Computed values

Au$_{4}$In$_{2}$Sb (10$\bar{1}$1) surface (R$\bar{3}$m), t$_{film}$ = 9.3 Å | GGA-PBEsol (remark: doubtful: the cells may differ in a second way, such as a distortion that only some of them made, so their differences needn't come from the stated change) | DOS within ~0.2 eV of E$_{F}$ 0.394 states/eV per atom
Cu$_{2}$InFeSe$_{4}$ (100) surface (I$\bar{4}$2m), t$_{film}$ = 14.1 Å | r²SCAN | DOS within ~0.2 eV of E$_{F}$ 0.266 states/eV per atom | spin polarisation in the vicinity of the Fermi level 77.65 % | largest atomic spin magnetic moment 3.626 Bohr magnetons
TiV$_{2}$N (P4/nmm) | r²SCAN-L | DOS within ~0.2 eV of E$_{F}$ 0.786 states/eV per atom
MoNi$_{2}$Si$_{2}$ (100) surface (P4/mbm), t$_{film}$ = 10.1 Å | HISS | DOS within ~0.2 eV of E$_{F}$ 0.364 states/eV per atom
W$_{7}$Ni$_{6}$ (10$\bar{1}$1) surface (R$\bar{3}$m), t$_{film}$ = 12.2 Å | HSE | DOS within ~0.2 eV of E$_{F}$ 0.586 states/eV per atom
HfZrCuSi$_{4}$ (001) surface (Cmcm), t$_{film}$ = 5.5 Å | GGA-PBEsol | DOS within ~0.2 eV of E$_{F}$ 0.564 states/eV per atom
Mg$_{3}$La$_{3}$Pt$_{2}$Pd (10$\bar{1}$0) surface (P$\bar{6}$2m), t$_{film}$ = 19.8 Å | HSE | DOS within ~0.2 eV of E$_{F}$ 0.681 states/eV per atom
Ca3La2 (R-3m), (11-20) surface, 7.5 Å film | GGA-PBEsol | DOS within ~0.2 eV of E$_{F}$ 1.506 states/eV per atom